DFT-LDA run on CoCuPt [Imm2, no. 44] finished: magnetization M = 0.67 Bohr magnetons per atom
r²SCAN run on Cd2MgO5Zn2 [R3m, no. 160], -1% (10-10) biaxial strain (remark: without LO-TO splitting) finished: highest Γ-point phonon frequency = 636 cm^-1
PET-OMAD-S (machine-learned potential) run on PdS [P42/mmc] finished: C44 = 13.53 GPa, highest zone-center phonon frequency of the computed cell = 412.7 cm^-1, Poisson's ratio νH in the Hill approximation = 0.420, speed of sound (longitudinal, polycrystalline) = 4.537 km/s, polycrystalline transverse sound velocity = 1.688 km/s, Debye temperature from elastic wave velocities = 216.2 K
GGA-PBEsol run on Cd3GaIn2P3Se3 [Cm, no. 8] (remark: without LO-TO splitting) finished: highest Γ-point phonon frequency = 344 cm^-1
GGA-PBEsol run on AlCu3S4 [I-42m, no. 121], +2.25% axial strain in the [001] direction finished: lowest optical-branch frequency at the BZ center (negative for an imaginary mode) = 94.62 cm^-1
r2SCAN+D3(BJ) run on CdGaSn2 [P4/mmm, no. 123] finished: mean atomic volume = 23.2 Å^3/atom
GGA-PBEsol run on Ba2LaO6Ru [P-1, no. 2], +0.5% (100) biaxial strain (remark: not the ground state) finished: lowest optical-branch frequency at the BZ center (negative for an imaginary mode) = 56.23 cm^-1
HSE run on BaPt2Zn2 [I4/mmm, no. 139], P = 3 GPa finished: mean atomic volume = 20.5 Å^3/atom